Simulation summary

| compound | symmetry | case | theory | remark | emission linewidth at 0 K for electron capture by the +1 charge state [eV] |
|---|---|---|---|---|---|
| 4H-SiC | P63mc | interstitial H next to interstitial N, net spin 1 μB at charge +1 and 0 μB at charge 0 | r²SCAN | such values missed their lab check | 0.48 |